DFT results

r²SCAN run on silver diffusion along the (10-12)[1-210] symmetric tilt grain boundary in hexagonal close-packed ruthenium (remark: this method missed its lab check) finished: migration barrier of the pair of substitutional Ag and a vacancy on Ru sites (along [1-210]) = 2.66 eV, migration barrier of the pair of substitutional Ag and a vacancy on Ru sites (along [10-1-1]) = 3.33 eV